Compound	Space group	Theory	Result
triclinic Cl6Zn	P-1	HSE06 hybrid DFT	computed band gap 3.5 eV
monoclinic Cr2F6Sr	C2/m	r²SCAN+U	formation energy -3.2 eV/atom
monoclinic La3PdSn3	C2/m	r2SCAN meta-GGA	formation energy -0.9 eV/atom
orthorhombic GeLa3S6	Cmc2_1	r²SCAN+rVV10	mean Bader charge (La) 1.93 e; mean Bader charge (Ge) 1.09 e; mean Bader charge (S) -1.15 e
orthorhombic Co4Hf2ScSi4	Immm	r2SCAN meta-GGA	bulk modulus 176 GPa
orthorhombic AlCeNi4	Cmmm	r2SCAN meta-GGA	resistivity times mean free path along worst axis 15.7 ×10⁻¹⁶ Ω m²; spin polarisation of current -15 %
triclinic C20H14ClFeNO2	P-1	r²SCAN+rVV10	volume 10 Å³/atom
orthorhombic Ag2RaS4Sn	I222	r²SCAN+rVV10	distance to the next valence band 1.63 eV